1. bare Pt(111), reaction Hf(NMe2)4 → C8H23HfN4* + H* (by C-H scission; Hf(NMe2)4 = tetrakis(dimethylamido)hafnium) at a full inhibitor layer of (dimethylamino)trimethylsilane (bound by SiMe3(NMe2) → SiC5H14N* + ½ H2; 1.8 per nm²), less one molecule per cell,, 1.67 nm² cell, gas at 10 Pa: transition-state theory on r²SCAN+rVV10 (remark: not checked against measurements; with estimated vibrations) Arrhenius activation energy at 250 °C, relative to the adsorbed state 0.78 eV, log10 of the attempt frequency for reaction from the adsorbed state in s⁻¹ at 250 °C 13.1, decadic logarithm of the rate coefficient in s⁻¹ for reaction out of the adsorbed state at 250 °C 5.6, log10 of the backward rate constant (s⁻¹) at 250 °C 3.5, log10 of the reactive sticking probability at 250 °C 0.0
2. bare Mo(110), reaction [CHO2]* + Mo(CO)6 → [CHO2]Mo(CO)5* + CO at a full inhibitor layer of HCOOH (bound by HCOOH → CHO2* + ½ H2; 7.2 per nm²), less one molecule per cell,, 1.54 nm² cell, gas at 10 Pa: transition-state theory on rev-vdW-DF2//r²SCAN+rVV10 (remark: not checked against measurements; with estimated vibrations) Arrhenius activation energy at 250 °C, relative to the adsorbed state 1.74 eV, decadic logarithm of the rate coefficient in s⁻¹ for reaction out of the adsorbed state at 250 °C -3.7, log10 of the backward rate constant (s⁻¹) at 250 °C -2.1, Arrhenius activation energy of the gaseous product's desorption step, 250 °C 1.66 eV, log10 of the first-order rate constant for desorption of the gaseous product in s⁻¹ at 250 °C 1.6, log10 of the reactive sticking probability at 250 °C -16.1
3. SiC (4H polytype, (0001) surface, one OH bound to each top Si), reaction O-H* + Ru(EtCp)2 → O-Ru(EtCp)* + EtCpH (Ru(EtCp)2 = bis(ethylcyclopentadienyl)ruthenium), surface cell area 0.98 nm², p = 10 Pa: transition-state theory on HSE06-D3(BJ)//r²SCAN+rVV10 (remark: r2SCAN+rVV10 missed its lab check on sticking probabilities; a higher saddle may lie on the way; crowded by its periodic images; on the hexagonally stacked one of this polytype's two terraces; the saddle covers only part of the step) Arrhenius activation energy at 250 °C, relative to the adsorbed state 3.02 eV, decadic logarithm of the rate coefficient in s⁻¹ for reaction out of the adsorbed state at 250 °C -17.6, log10 of the backward rate constant (s⁻¹) at 250 °C 10.2, log10 of the reactive sticking probability at 250 °C -28.1
4. dried amorphous SiO2, with strained, exposed Si and 1.4 free OH per nm², reaction BCl3 → BCl2* + Cl*, 1.45 nm² cell, gas at 10 Pa: transition-state theory on optB88-vdW//r²SCAN+rVV10 (remark: r2SCAN+rVV10 missed its lab check on sticking probabilities; one patch of a glass that a learned potential made; the slab has a lower form) Arrhenius activation energy at 250 °C, relative to the adsorbed state 0.29 eV, decadic logarithm of the rate coefficient in s⁻¹ for reaction out of the adsorbed state at 250 °C 10.2, log10 of the backward rate constant (s⁻¹) at 250 °C -1.8, lg(r_f / s⁻¹) per site, reverse reaction excluded, T = 250 °C 2.5
5. a-Al2O3 (7.2 OH/nm²), reaction O-H* + SiMe2(C2H4CF3)(NMe2) → O-SiMe2(C2H4CF3)* + HNMe2 (SiMe2(C2H4CF3)(NMe2) = (dimethylamino)dimethyl(3,3,3-trifluoropropyl)silane), surface cell area 1.11 nm², p = 10 Pa: transition-state theory on optB88-vdW//r²SCAN+rVV10 (remark: r2SCAN+rVV10 missed its lab check on sticking probabilities; a higher saddle may lie on the way; one patch of a glass that a learned potential made; the saddle covers only part of the step; the slab has a lower form) Arrhenius activation energy at 250 °C, relative to the adsorbed state 0.80 eV, decadic logarithm of the rate coefficient in s⁻¹ for reaction out of the adsorbed state at 250 °C 3.7, log10 of the backward rate constant (s⁻¹) at 250 °C 12.7, log10 of the reactive sticking probability at 250 °C -3.6
6. bare Ru(0001) surface, reaction RuCp2 → C10H9Ru* + H* (by C-H scission; RuCp2 = bis(cyclopentadienyl)ruthenium) at a full inhibitor layer of acetic acid (bound by AcOH → C2H3O2* + ½ H2; 7.6 per nm²), less one molecule per cell,, surface cell area 1.57 nm², p = 10 Pa: transition-state theory on rev-vdW-DF2//r²SCAN+rVV10 (remark: not checked against measurements; with estimated vibrations) Arrhenius activation energy at 250 °C, relative to the adsorbed state 2.74 eV, decadic logarithm of the rate coefficient in s⁻¹ for reaction out of the adsorbed state at 250 °C -14.3, log10 of the backward rate constant (s⁻¹) at 250 °C 11.7, log10 of the reactive sticking probability at 250 °C -27.8
7. hydroxylated monoclinic ZrO2(-111), with 4.5 bridging OH per nm², reaction O-H* + HfCl4 → O-HfCl3* + HCl at a full inhibitor layer of bis(dimethylamino)dimethylsilane (bound by SiMe2(NMe2)2 + H* → SiC4H12N* + C2H7N; 2.3 per nm²), less one molecule per cell,, 1.33 nm² cell, gas at 10 Pa: transition-state theory on r²SCAN+rVV10 (remark: not checked against measurements; with estimated vibrations) Arrhenius activation energy at 250 °C, relative to the adsorbed state 1.13 eV, log10 of the attempt frequency for reaction from the adsorbed state in s⁻¹ at 250 °C 13.1, decadic logarithm of the rate coefficient in s⁻¹ for reaction out of the adsorbed state at 250 °C 2.2, log10 of the backward rate constant (s⁻¹) at 250 °C 8.4, Arrhenius activation energy of the gaseous product's desorption step, 250 °C 0.28 eV, log10 of the prefactor of desorption of the gaseous product in s⁻¹ at 250 °C 15.2
8. model native oxide of Mo: a-MoO3, 4.1 OH nm⁻², reaction O-H* + HfCl4 → O-HfCl3* + HCl at a full inhibitor layer of butylphosphonic acid (bound by BuPO3H2 + OH* → PC4H10O3* + H2O; 3.4 per nm²), less one molecule per cell,, surface cell area 1.46 nm², p = 10 Pa: transition-state theory on rev-vdW-DF2//r²SCAN+rVV10 (remark: not checked against measurements; from a constrained structure, not a true saddle; one patch of a glass that a learned potential made; the reference layer relaxed to a lower form; with estimated vibrations) Arrhenius activation energy at 250 °C, relative to the adsorbed state 0.46 eV, decadic logarithm of the rate coefficient in s⁻¹ for reaction out of the adsorbed state at 250 °C 8.7, log10 of the reactive sticking probability at 250 °C -0.1